## CaMg2Pd2 (I4/mmm)
DFT-r2SCAN results
volume: 20.8 Å³ per atom

## Ca2Fe(BO3)2 (C2/m)
r2SCAN+U results
volume: 10.6 Å³ per atom